| Formula | Symmetry | Method | Result |
|---|---|---|---|
| MgCuSe2 | #156 | DFT-PBE | E_form -0.60 eV per atom |
| Ru4GeSi3 | #146 | MACE-MPA-0 (machine-learned potential) | bulk modulus K 171 GPa |